DFT results

[GGA-PBE] trigonal LiMnVF6 (P312, #149): max. atomic moment = 4.16 μB, magnetisation μ0M = 0.34 T, FM stabilisation energy against the most favourable competing order = -27 meV per magnetic atom
[r²SCAN] monoclinic Sr2GeTcO6 (P21/c, #14): max. atomic moment = 1.46 μB, magnetisation μ0M = 0.00 T, FM stabilisation energy against the most favourable competing order = -285 meV per magnetic atom
[r²SCAN] cubic Ce3AlCl3 (Pm-3m, #221): max. atomic moment = 1.08 μB, magnetisation μ0M = 0.06 T, magnitude of the spin polarisation of the Fermi-level density of states = 17 %
[r²SCAN] tetragonal Ca2V3S5 (P42/m, #84): max. atomic moment = 2.46 μB, magnetisation μ0M = 0.00 T, FM stabilisation energy against the most favourable competing order = -84.9 meV per magnetic atom
[r²SCAN] monoclinic LiCuMnS2 (P2/m, #10): max. atomic moment = 3.93 μB, magnetisation μ0M = 0.00 T, FM stabilisation energy against the most favourable competing order = -230 meV per magnetic atom
[PBE+U] La4CuMn3O12 (P-1): max. atomic moment = 3.51 μB, magnetisation μ0M = 0.47 T, magnitude of the spin polarisation of the Fermi-level density of states = 100 %, FM stabilisation energy against the most favourable competing order = 34 meV per magnetic atom
[r²SCAN] trigonal Gd2Th3O9 (P-3m1, #164): max. atomic moment = 6.85 μB, magnetisation μ0M = 0.00 T, FM stabilisation energy against the most favourable competing order = -1 meV per magnetic atom
[r²SCAN+rVV10] Fe2SbSe4Br (I4/m): max. atomic moment = 3.23 μB, magnetisation μ0M = 0.00 T, FM stabilisation energy against the most favourable competing order = -456 meV per magnetic atom